CdRu2O6 (space group P42/mnm) / DFT (r2SCAN) / calculated smallest direct gap 0.42 eV
TlNO2 (space group P3121) / hybrid DFT (HSE06) / calculated smallest direct gap 2.85 eV
AgAsTeO6 (space group Imma) / hybrid DFT (HSE06) / calculated smallest direct gap 0.87 eV
ordered FeI0.5Br1.5 (space group Pm) / r2SCAN+rVV10 / calculated smallest direct gap 0.31 eV
Li5NCl2 (space group R-3m) / r2SCANh / calculated smallest direct gap 3.32 eV / crystallographic density D_x 1.85 g/cm^3 / E_hull (compound itself excluded from the hull) 0 meV/atom
NaCdP (space group Pnma) / hybrid DFT (HSE06) / calculated smallest direct gap 0.86 eV / crystallographic density D_x 4.39 g/cm^3 / E_hull (compound itself excluded from the hull) -88 meV/atom
BaAu2O4 (space group I4_1/a) / hybrid DFT (HSE06) / calculated smallest direct gap 3.11 eV
Rb2TiI6 (space group P-3m1) / hybrid DFT (HSE06) / calculated smallest direct gap 1.68 eV